## Ba3Sr3Ta2N6 (space group Pm)
HSE06 hybrid DFT results
E_form: -0.9 eV atom⁻¹

## C₃Ge₂Si₇ (space group Cm)
MS2 results
remark: doubtful: it includes the strain energy of another functional's geometry
E_form: 0.3 eV atom⁻¹

## GaInZn (space group C2/m)
rev-vdW-DF2 results
remark: doubtful: it includes the strain energy of another functional's geometry
E_form: 0.0 eV atom⁻¹

## AlTi₂W (space group Fm3̄m)
PET-OMAD-S (machine-learned potential) results
E_form: -0.2 eV atom⁻¹

## CSi₉Sn₄ (space group Cm)
r2SCAN meta-GGA results
E_form: 0.3 eV atom⁻¹

## Ca₂Pd₃Si (space group R3̄m)
r2SCAN meta-GGA results
E_form: -0.8 eV atom⁻¹

## AgGaP₂S₆ (space group C2)
PBEsol+D3(BJ) results
remark: doubtful: it includes the strain energy of another functional's geometry
E_form: -0.4 eV atom⁻¹

## Au₂SbTe (space group R3̄m)
r²SCAN+SOC results
E_form: 0.0 eV atom⁻¹